First-principles data

interstitial Cl in amorphous InGaZnO4 of low density (5.53 g/cm³), at a site where it rests at charge -1 as a chloride ion, with Cl bonded to In at 2.55 Å, In at 2.71 Å, Fermi level at the conduction band minimum, against ½Cl2; DD-PBE0 (remark: a learned potential made the glass; not checked against measurements; one site in one model); formation energy (charge -1) -1.70 eV
Ru(C2H5)F4 adsorbed on the Al-terminated RuAl(100) surface; RPBE//rev-vdW-DF2 (remark: the same calculation in rev-vdW-DF2 missed its lab check); formation energy (against Ru(s), CH4(g), HF(g) and H2(g)) -2.13 eV
adsorbed Mo(NH3)Cl2 on β-phase Mo2N(001) with a mixed Mo–N termination; rev-vdW-DF2 (remark: this method missed its lab check); formation energy (against Mo(s), HCl(g), NH3(g) and H2(g)) -3.90 eV
peroxide defect (q = +2) formed by hole self-trapping in amorphous In-Zn oxide with In:Zn = 5:1, on atoms within a few Å of an O site at the top of the valence band, originally bonded to Zn at 1.94 Å, In at 2.08 Å, In at 2.11 Å, Zn at 2.18 Å, Fermi level at the conduction band minimum, against the perfect film; DD-PBE0 (remark: a learned potential made the glass; not checked against measurements, and a related check on crystals missed; one site in one model); formation energy (charge +2) 2.45 eV
near-interface hydrogen interstitial in HfO2/SiO2/strained Si0.75Ge0.25(001) (lattice-matched in plane to Si), 1.6 Å into the amorphous SiO2 from interface 1, the upper (001) face of Si0.75Ge0.25 against SiO2, bonded to 1 O at charge +1, bonded to 1 Si at charge -1, Fermi level at the VBM of Si0.75Ge0.25, against H2 molecules; hybrid DFT (HSE06) (remark: one site in one model; a lower state of another sort isn't counted; not checked against measurements); formation energy (charge 0) 2.42 eV
Rh(CH2CHCH2)(CO) adsorbed on the Rh (211) facet; optB88-vdW//rev-vdW-DF2 (remark: the same calculation in rev-vdW-DF2 missed its lab check); formation energy (against Rh(s), CH4(g), H2O(g) and H2(g)) 2.36 eV
CH3CH2CH2 adsorbed on the Cu (111) facet; rev-vdW-DF2 (remark: this method missed its lab check); formation energy (against CH4(g) and H2(g)) 2.17 eV
interstitially incorporated N2 molecule in amorphous indium-zinc oxide (In:Zn molar ratio of 1:5), at a site beside a void where it rests at charge 0 as an N2 molecule, with N bonded to no metal, and N bonded to Zn at 2.21 Å, Fermi level at the conduction band minimum, against N2 gas; DD-PBE0 (remark: a learned potential made the glass; not checked against measurements; without dispersion; one site in one model); formation energy (charge 0) 1.69 eV
Si vacancy near the SiO2/Si(110) interface, 6.7 Å into the Si from interface 1, at a site bonded to 4 Si, Fermi level at the VBM of Si, against Si; DFT (r2SCAN) (remark: one site in one model; not checked against measurements); formation energy (charge +1) 3.95 eV; formation energy (charge 0) 4.00 eV; formation energy (charge -1) 4.49 eV
BHOC(CF3)(CHC(CF3)(O))(ads) on Ir(111); optB88-vdW//rev-vdW-DF2 (remark: the same calculation in rev-vdW-DF2 missed its lab check; some starts fell apart, so it may be short-lived); formation energy (against BH3(g), H2O(g), CH4(g), HF(g) and H2(g)) 6.00 eV
cyclic C(CHCH3)CHCHCHCHCH adsorbed on the Ru(0001) surface; rev-vdW-DF2 (remark: this method missed its lab check); formation energy (against CH4(g) and H2(g)) 4.89 eV
Al(N(CH3)2)(C2H5)(ads) on Al3Ti(110) with outermost Al layer; r²SCAN+rVV10//rev-vdW-DF2 (remark: the same calculation in rev-vdW-DF2 missed its lab check); formation energy (against Al(s), CH4(g), NH3(g) and H2(g)) 1.53 eV
BHOC(CH3)(CHC(CH3)(O))(ads) on Mo(321); optB88-vdW//rev-vdW-DF2 (remark: the same calculation in rev-vdW-DF2 missed its lab check); formation energy (against BH3(g), H2O(g), CH4(g) and H2(g)) 0.26 eV
CCCC adsorbed on RhAl(110) exposing both Al and Rh atoms; r²SCAN+rVV10//rev-vdW-DF2 (remark: the same calculation in rev-vdW-DF2 missed its lab check); formation energy (against CH4(g) and H2(g)) 8.60 eV
adsorbed Mo(PF3) on Si-terminated tetragonal MoSi2(112); RPBE//rev-vdW-DF2 (remark: the same calculation in rev-vdW-DF2 missed its lab check); formation energy (against Mo(s), HF(g), PH3(g) and H2(g)) -1.68 eV
nitrogen incorporated in place of oxygen in an amorphous Ga-Zn-O network (Ga-to-Zn ratio of 1 to 5), at an O site originally bonded to Zn at 1.93 Å, Zn at 1.95 Å, Zn at 1.95 Å, Zn at 2.02 Å, Fermi level at the conduction band minimum, against ½N2 and ½O2; DFT (r2SCAN) (remark: a learned potential made the glass; not checked against measurements, and a related check on crystals missed; one site in one model); formation energy (charge -1) 3.80 eV
nitrogen substituting for oxygen in amorphous indium gallium zinc oxide (In:Ga:Zn = 1:2:1), mean over sites, Fermi level at the conduction band minimum, against ½N2 and ½O2; DD-PBE0 (remark: a learned potential made the glass; not checked against measurements, and a related check on crystals missed); formation energy (charge +1) 6.10 eV; formation energy (charge -1) 3.23 eV
an O vacancy near the interface of amorphous HfO2 on amorphous InGa3Zn2O8, 6.3 Å into the amorphous InGa3Zn2O8 from interface 2, at a site bonded to 3 Ga + 1 Zn, Fermi level at the VBM of amorphous InGa3Zn2O8, against O2 molecules; HISS (remark: one site in one model; a nearby site is lower; a lower state of another sort isn't counted; a lower structure may be missing; not checked against measurements); formation energy (charge +2) -1.72 eV
CH3N(C)CHCH(O)N(CH3)CH3 adsorbed on Co(0001); optB88-vdW//rev-vdW-DF2 (remark: the same calculation in rev-vdW-DF2 missed its lab check); formation energy (against CH4(g), NH3(g), H2O(g) and H2(g)) 6.22 eV
MoCl2 adsorbed on Si-terminated Mo5Si3(110); rev-vdW-DF2 (remark: this method missed its lab check); formation energy (against Mo(s), HCl(g) and H2(g)) -2.46 eV
an O vacancy near the interface of HfO2/SiO2 on Si0.5Ge0.5(001) strained to Si, 2.2 Å into the amorphous SiO2 from interface 1, the upper (001) face of Si0.5Ge0.5 against SiO2, at a site bonded to 2 Si, Fermi level at the VBM of Si0.5Ge0.5, against O2 molecules; HISS (remark: one site in one model; not checked against measurements); formation energy (charge 0) 5.86 eV
O vacancy in the vicinity of the a-InGaZnO4/a-SiO2 interface (model no. 2), 1.7 Å into the amorphous SiO2 from interface 1, at a site bonded to 2 Si, Fermi level at the VBM of amorphous InGaZnO4, against O2 molecules; hybrid DFT (HSE06) (remark: one site in one model; includes a wider rearrangement of the stack; not converged with the cell's size; not checked against measurements); formation energy (charge +2) 1.31 eV
interstitial F in amorphous In-Ga-Zn oxide (In:Ga:Zn = 3:1:1), at a site where it rests at charge -1 as a fluoride ion, with F bonded to In at 2.20 Å, In at 2.32 Å, In at 2.52 Å, Fermi level at the conduction band minimum, against ½F2; DFT (r2SCAN) (remark: a learned potential made the glass; not checked against measurements; one site in one model); formation energy (charge -1) -2.76 eV
fluorine substituting for oxygen in amorphous indium gallium zinc oxide (In:Ga:Zn = 4:2:3), at an O site originally bonded to Ga at 1.83 Å, Zn at 2.03 Å, In at 2.18 Å, Fermi level at the conduction band minimum, against ½F2 and ½O2; HSE06 (relaxed in HSE06) (remark: a learned potential made the glass; not checked against measurements; one site in one model); formation energy (charge +1) -1.05 eV; formation energy (charge -1) 1.03 eV
SiH2OC(CH3)(CHC(CH3)(O)) on the Si-termination of NiSi2(111); r²SCAN+rVV10//rev-vdW-DF2 (remark: the same calculation in rev-vdW-DF2 missed its lab check); formation energy (against CH4(g), H2O(g), SiH4(g) and H2(g)) 3.46 eV
CH3CH2CH2CH on the Si-terminated (111) surface of C54-phase TiSi2; rev-vdW-DF2 (remark: this method missed its lab check); formation energy (against CH4(g) and H2(g)) 2.60 eV
substitutional Cl at the O site in amorphous Ga2O3, at an O site originally bonded to Ga at 1.81 Å, Ga at 1.89 Å, Ga at 1.90 Å, Fermi level at the conduction band minimum, against ½Cl2 and ½O2; DD-PBE0 (remark: a learned potential made the glass; not checked against measurements; one site in one model); formation energy (charge +1) 3.96 eV
self-trapped holes (a peroxide at charge +2) in amorphous In-Ga oxide (In:Ga = 1:2), on atoms within a few Å of an O site at the top of the valence band, originally bonded to Ga at 1.85 Å, Ga at 1.89 Å, Ga at 1.92 Å, Fermi level at the conduction band minimum, against the perfect film; DD-PBE0 (remark: a learned potential made the glass; not checked against measurements, and a related check on crystals missed; one site in one model); formation energy (charge +2) 4.41 eV
PF on Ni-terminated δ-Ni2Si(100), axes b < a < c; r²SCAN+rVV10//rev-vdW-DF2 (remark: the same calculation in rev-vdW-DF2 missed its lab check); formation energy (against HF(g), PH3(g) and H2(g)) -1.74 eV
N on O's site in amorphous In-Ga oxide (In:Ga = 3:1), mean over sites, Fermi level at the conduction band minimum, against ½N2 and ½O2; hybrid DFT (HSE06) (remark: a learned potential made the glass; not checked against measurements, and a related check on crystals missed; a single hole may be bound too weakly); formation energy (charge 0) 4.76 eV
an O vacancy near the interface of Al2O3 on Si(001), 3.8 Å into the amorphous Al2O3 from interface 2, the lower (001) face of Si against Al2O3, at a site bonded to 3 Al, Fermi level at the VBM of Si, against O2 molecules; hybrid DFT (HSE06) (remark: one site in one model; includes a wider rearrangement of the stack; not converged with the cell's size; an unsure charge correction; a lower structure may be missing; not checked against measurements); formation energy (charge +2) 5.11 eV
CNH* on ScSi(010) (Sc/Si termination, cell with c < a < b); r²SCAN+rVV10//rev-vdW-DF2 (remark: the same calculation in rev-vdW-DF2 missed its lab check); formation energy (against CH4(g), NH3(g) and H2(g)) 1.66 eV